{"compound": "orthorhombic Fe5Co3B8", "space_group": "Pmm2, No. 25", "system": "C on the B site (site 6 of 8), 6.25% C doping", "method": "BEEF-vdW", "density of states within about 0.4 eV of the Fermi level [states/eV per atom]": 0.680, "spin polarisation near the Fermi level [%]": -26.55, "net spin moment of the cell [μB]": 8.05, "largest spin moment on one atom [μB]": 1.312}
{"compound": "beta-MoB", "space_group": "Cmcm, No. 63", "system": "Au on the Mo site, 12.5% Au doping", "method": "DFT-HSE06", "density of states within about 0.4 eV of the Fermi level [states/eV per atom]": 0.320}
{"compound": "tetragonal Co5Se8", "space_group": "I-4m2, No. 119", "method": "r2SCAN-L", "density of states within about 0.4 eV of the Fermi level [states/eV per atom]": 0.641}
{"compound": "fcc Ir", "space_group": "Fm-3m", "system": "Zr substituting for Ir, 1 in 27", "method": "HSE03", "density of states within about 0.4 eV of the Fermi level [states/eV per atom]": 0.707}
{"compound": "monoclinic IrPt2S6", "space_group": "C2/m, No. 12", "system": "neutral Pt-site vacancy, supercell size: 27 atoms", "method": "v2-sregTM", "density of states within about 0.4 eV of the Fermi level [states/eV per atom]": 0.408}
{"compound": "tetragonal Mg2Sc2Ag3Zn", "space_group": "P-4m2, No. 115", "system": "Cd on the Mg site, 25% Cd doping", "method": "DFT-HSE06", "density of states within about 0.4 eV of the Fermi level [states/eV per atom]": 0.477}
{"compound": "orthorhombic Hf2CuNi5", "space_group": "Pmm2, No. 25", "method": "DFT-PBEsol", "density of states within about 0.4 eV of the Fermi level [states/eV per atom]": 0.546, "energy of mixing from HfNi3 and HfCu3 in the Pmmn structure [meV/atom]": -1.721}
{"compound": "triclinic ordered Sn0.5Ge2.5C", "space_group": "P1, No. 1", "system": "neutral Ge antisite on the C site (next to 4 Ge), supercell size: 32 atoms", "method": "DFT-PBEsol", "density of states within about 0.4 eV of the Fermi level [states/eV per atom]": 0.066}
{"compound": "orthorhombic Ca3La3Sn4", "space_group": "Amm2, No. 38", "system": "Y on the La site (site 1 of 2), 1 in every 9 substituted", "method": "DFT-r2SCAN", "density of states within about 0.4 eV of the Fermi level [states/eV per atom]": 0.551}
{"compound": "TaNbAsP", "space_group": "P1", "system": "neutral As-on-P antisite (site 1 of 2), 24-atom cell", "method": "DFT-r2SCAN", "density of states within about 0.4 eV of the Fermi level [states/eV per atom]": 0.195}
{"compound": "hcp Au", "space_group": "P63/mmc", "system": "Zn substituting for Au, 1 in 36", "method": "DFT-HSE06", "density of states within about 0.4 eV of the Fermi level [states/eV per atom]": 0.277}
{"compound": "PtPd14Bi", "space_group": "Amm2", "system": "neutral Pt-on-Pd antisite (site 2 of 7), 32-atom cell", "method": "DFT-HSE06", "density of states within about 0.4 eV of the Fermi level [states/eV per atom]": 1.076}